Calculated properties

Formula; Case; Theory; Remark; Molecular penetration barrier of the covering layer, gas-phase reference [eV]
Si2H6* on Si-terminated C54-TiSi2(111) precovered by I* at 5.9 nm⁻²; 1.36 nm² of surface per periodic cell; r²SCAN+rVV10//rev-vdW-DF2; "the layer has a lower arrangement that the search missed; a rough estimate, and no saddle"; 0.31
H2 adsorbed on the Rh(211) surface precovered with 15.0 × 10^14 H atoms/cm²; 1.07 nm² of surface per periodic cell; RPBE//rev-vdW-DF2; a rough estimate, and no saddle; 0.38
SiH3N(CH3)2 on Ni/Si-terminated NiSi(111) + 1.9 Me-amd/nm² precoverage; 1.54 nm² cell, Me-amd: N,N'-dimethylacetamidinate; optB88-vdW//rev-vdW-DF2; "the search may have missed a lower arrangement of the layer; a rough estimate, and no saddle"; 0.03